First-principles data

[r2SCAN] Cu8Si in I4/mmm: average volume per atom = 11.5 Å^3/atom
[PBEsol+DMFT] InCuCo in Cmcm, zinc-for-indium substitution (Zn_In), 1-in-8 replacement: maximum dynamically screened moment of a d shell in the paramagnetic state = 0.842 Bohr magnetons, maximum short-time (τ = 0) d-shell moment = 1.577 Bohr magnetons
[PET-OMAD-S (machine-learned potential)] ZnCu2Au in P4/mmm, neutral gold on the copper site (Au_Cu), 32-atom cell, μi = μi(pure element): E_form = 0.04 eV
[r²SCAN+SOC] Zn3Ag2Rh in P4/mmm: average volume per atom = 14.8 Å^3/atom
[vdW-DF2] TiTl2LiCl6 in R-3, indium-for-thallium substitution (In_Tl), 1-in-8 replacement: average DOS within approximately ±0.4 eV of the Fermi level = 0.404 states/eV per atom, spin polarisation in the vicinity of the Fermi level = 99.34 %, net spin magnetisation per cell = 4 Bohr magnetons, max. atomic spin moment ms = 0.956 Bohr magnetons
[r2SCAN] ZnPtZr in P-62m: average volume per atom = 17.4 Å^3/atom
[r²SCAN+rVV10] BaCF in C2/m, (010) surface, 4.3 Å film: specific surface energy = 0.60 J m-2
[r2SCAN] Sn5Se5S in C2/m: average volume per atom = 27.0 Å^3/atom